DFT results

When Cs1 H6 K1 Si1 (space group F4̄3m) is calculated with MS-B86bl (remark: doubtful: it includes the strain energy of another functional's geometry), the E_form is -0.17 eV/atom.
We ran PET-MAD-S 1.6+D3(BJ) (machine-learned potential) on NbPo2H (space group R3m) and found that its E_form is -0.21 eV/atom.
We ran PET-MAD-S 1.6 (machine-learned potential) on Mg2AgInSe4 (space group I-42m) and found that its E_form is -0.99 eV/atom.
When Mn5 Ni1 (space group P6̄2m) is calculated with MACE-MPA-0 (machine-learned potential), the E_form is -0.04 eV/atom.